DFT results

With r2SCAN, we obtain for Hf₄Ti₂SbAs₂ (I-4m2) (remark: the magnetic order is undecided) a magnetic moment per atom of 0.00 μB per atom.
Calculations on W₂HI₂Br₃ (Ama2) with r2SCAN+U+rVV10 yield a magnetic moment per atom of 0.00 μB per atom.
Calculations on MgPdIn (Pm) with r2SCAN+rVV10 yield a magnetic moment per atom of 0.00 μB per atom.
Calculations on Mg₂Pd₃Zn₂Pb (P6₃/mmc) with r2SCAN yield a magnetic moment per atom of 0.00 μB per atom.
Calculations on NaLuS₂ (R-3m) with HSEsol yield a magnetic moment per atom of 0.00 μB per atom.
With r2SCAN, we obtain for LaMg₂Ni (Cmcm) a magnetic moment per atom of 0.00 μB per atom.
Calculations on FeSeI (P2₁/c) with r2SCAN+rVV10 yield a magnetic moment per atom of 0.00 μB per atom.
Calculations on Co₂VO₆ (P4₂/mnm) with r2SCAN yield a magnetic moment per atom of 0.11 μB per atom.
With r2SCAN+rVV10, we obtain for AgIBr (Cmce) a magnetic moment per atom of 0.00 μB per atom.
With r2SCAN, we obtain for CaFeO(BO₃) (Pm) a magnetic moment per atom of 0.00 μB per atom.
With r2SCAN, we obtain for AgPtF6 (Cmcm) a magnetic moment per atom of 0.00 μB per atom.
Calculations on MnCoP (P4/nmm) with r2SCAN+rVV10 yield a magnetic moment per atom of 1.11 μB per atom. As measured, MnCoP (Pnma) has a saturation moment per atom of 1 μB (approximate).
Calculations on NaBaBO₃ (C2/m) with PBE yield a magnetic moment per atom of 0.00 μB per atom.
Calculations on Mn₂ScSbO₆ double perovskite with r2SCAN+rVV10 yield a magnetic moment per atom of 0.00 μB per atom.
With HSE06, we obtain for LuGeSbO₆ (P312) a magnetic moment per atom of 0.00 μB per atom.
Calculations on wurtzstannite Cu₂MnGeS₄ with r2SCAN+rVV10 yield a magnetic moment per atom of 0.00 μB per atom.
Calculations on TmNiSb (F-43m) with r2SCAN (remark: 4f moments left out) yield a magnetic moment per atom of 0.00 μB per atom.
With r2SCAN, we obtain for LuIr₃B₂ (P6/mmm) a magnetic moment per atom of 0.00 μB per atom.
With r2SCANh, we obtain for LiBaNbSe₄ (I222) a magnetic moment per atom of 0.00 μB per atom.
With PBE, we obtain for Cs₂KGdI₆ (P2₁/c) a magnetic moment per atom of 0.70 μB per atom.
With r2SCAN, we obtain for ScPtAs (Pnma) a magnetic moment per atom of 0.00 μB per atom.
Calculations on Zr₂InC MAX phase (P6₃/mmc) with r2SCAN yield a magnetic moment per atom of 0.00 μB per atom.
Calculations on AlZrO2N (P3m1) with rev-vdW-DF2 yield a magnetic moment per atom of 0.00 μB per atom.
Calculations on Tc₃Rh (Pmm2) with r2SCAN yield a magnetic moment per atom of 0.00 μB per atom.